DFT results

With PET-OMat-S (machine-learned potential), we obtain for Ag8Co in I4/mmm an atomic volume of 17.1 Å³ per atom.
Calculations on Sn3GeSi8 in Cm (ε_[001] = -1.5%, uniaxial) with PET-OMat-S (machine-learned potential) yield an atomic volume of 25.7 Å³ per atom.
Calculations on orthorhombic ZnSiN2 in Pna2_1 ([001]–[100] shear strain: +4.5%) with hybrid DFT (HSE06) yield a calculated direct band gap of 5.126 eV, a harmonic mean of the directional hole effective masses of 1.128 m_0, an energy relative to the unstrained structure of 6.674 meV per atom and a shear stress σs of 4.606 GPa.
With DFT (LDA), we obtain for GeTe2 in Pa-3 (on the lattice of PbTe2) a calculated band gap Eg of 0.26 eV. Experimentally, GeTe2 (phase not stated) has an optical gap of 0.84 eV (film, annealed at 80 °C, partly crystallised, Tauc plot).
With hybrid DFT (HSE06), we obtain for In4AuAg in Amm2 a calculated band gap Eg of 0.00 eV.
With SG4, we obtain for Mo3TaSe7Te in P3m1 (remark: doubtful: it includes the strain energy of another functional's geometry) a formation energy per atom of -0.69 eV per atom.
With rMS-RPBEl, we obtain for SnIrMn2Sc3Ge2 in Amm2 a net spin moment of 0.72 μB per atom.
Calculations on AlScRb2F4Cl4 in I4/mmm with DFT (r2SCAN) yield a formation energy per atom of -3.04 eV per atom.